First-principles data

InGaZnO$_{4}$ (space group No. 10), substitutional Se on the O site (SeO), cation-ordered cell, O site with 2 Ga + 2 Zn neighbours and average bond length 2.03 Å, M = 0 μB at charge +2, M = 1 μB at charge +1 by HSE06 hybrid DFT (remark: one charge is never the lowest (negative U)) → total mass-weighted distortion ΔQ (+2/+1) 11.26 amu^½ Å, largest shift in atomic position between the relaxed +2 and +1 charge states 0.78 Å
w-AlN:In with In at 16.7% of cation sites, filling adjacent (0001) cation layers successively, unstrained single-domain Al$_{40}$In$_{8}$N$_{48}$ supercell by r2SCAN+rVV10 (remark: not checked against measurements) → elastic tensor component C$_{11}$ 357 GPa, elastic tensor component C$_{12}$ 130 GPa, elastic tensor component C$_{13}$ 107 GPa, elastic tensor component C$_{33}$ 370 GPa, elastic tensor component C$_{44}$ 98 GPa
Os grown pseudomorphically on Zr(0001) by rev-vdW-DF2 (remark: the same calculation in r2SCAN+rVV10 missed its lab check on wetting; a layer relaxed to another structure in this method) → formation energy per atom of monolayer 3 relative to the unstrained bulk metal 0.93 eV
layered hexagonal (held flat) Al0.67Sc0.33N with B on 2.08% of the cation sites, stress-free, one quasi-random Al31Sc16BN48 cell by DFT-LDA (remark: not checked against measurements) → relative energy with respect to the wurtzite phase 47.9 meV per formula unit
amorphous Al2O3 with 7.2 OH per nm², surface Al atom (bonded to 5 O, and to O of the adsorbate; 1.9 Å below the adsorbate-free surface's top heavy atom) beside intact adsorbed SiMe3(OEt), coverage 0.90 per nm² by r2SCAN ΔSCF on r2SCAN+rVV10 geometries (remark: its lab check passed, but had no case like this; one small patch, and a learned potential made the glass; the surface is metastable, as it has a lower form; its calibration, in a metal, may not carry over) → Al 2p3/2 core ionization energy (relative to the vacuum level of the surface with no adsorbate, calibrated using one experimental peak) 79.97 eV
CaSnO$_{3}$ in its perovskite form, fully relaxed Pnma, axes a$_{pc}$ ≤ b$_{pc}$ ≤ c$_{pc}$, single-domain response at 0 K and constant strain by DFT-LDA (remark: not checked against measurements) → secant permittivity along a between ±1 MV/cm 23.4, dielectric polarisation induced along a by a 1 MV cm⁻¹ field 1.99 μC/cm2, energy stored per unit volume at 1 MV/cm in the a direction 0.99 J/cm³
Y–Cs pair (neutral atoms, isolated), lowest state found, referenced to the free atoms by scalar-relativistic CCSD(T) (remark: not checked against measurements) → interaction potential at an internuclear distance of 1.4 Å 69.62 eV, interaction potential at an internuclear distance of 1.5 Å 49.48 eV, interaction potential at an internuclear distance of 1.6 Å 35.52 eV, interaction potential at an internuclear distance of 1.8 Å 18.55 eV, interaction potential at an internuclear distance of 2 Å 9.590 eV, interaction potential at an internuclear distance of 2.2 Å 4.890 eV
CuAu-I ordered In$_{0.5}$Ga$_{0.5}$As, substitutional Pt on the Ga site (PtGa), spin magnetic moments of 0 and 1 μB in charge states +1 and 0, respectively by r2SCAN meta-GGA (remark: the spin is unsure; such values missed their lab check) → ΔE$_{rel}$ at q = +1, initial geometry q = 0 0.05 eV, Huang–Rhys factor for lattice relaxation after the charge-state change 0 → +1, evaluated in charge state +1 3.7, effective harmonic phonon energy of the q = +1 potential energy curve in the +1/0 configuration coordinate diagram 11 meV, ΔE$_{rel}$ at q = 0, initial geometry q = +1 0.06 eV, Huang–Rhys factor for lattice relaxation after the charge-state change +1 → 0, evaluated in charge state 0 4.0, effective harmonic phonon energy of the q = 0 potential energy curve in the +1/0 configuration coordinate diagram 12 meV